Formula  Space group  Case  Theory  Lowest optical phonon at the zone centre (negative if imaginary) [cm⁻¹]
Cu1 In2 Li1 S2 Se2  C2  -  PET-OMAD-S+D3(BJ) (machine-learned potential)  57.02
Ba3CaHf2O8  P-3m1  -  DFT (PBEsol)  -116.5
Au6 La2 Zn1  P-3m1  -  PET-MAD-S 1.6 (machine-learned potential)  43.61
Mg1 Rh1 Sc2  P4/mmm  -  vdW-DF3-opt2  127.7
As1 Au1 Bi1  P213  -  DFT (PBEsol)  35.99
C15H10O2  P-1  P = 1 GPa  PET-OMat-S+D3(BJ) (machine-learned potential)  50.51
FePdNi  P-6m2  -  MACE-MPA-0 (machine-learned potential)  -44.58
Fr2 Li1 Na1 S2  P-4m2  -  PET-MAD-S 1.6 (machine-learned potential)  39.78